When Be3Hf2O7 (space group P-421m) is calculated with DFT (r2SCAN), the atomic volume is 9.1 Å3/atom.

When Mn$_2$Cr$_3$Li$_{13}$Si$_{10}$HF$_{10}$ (space group P4mm) is calculated with DFT (r2SCAN), the atomic volume is 10.1 Å3/atom.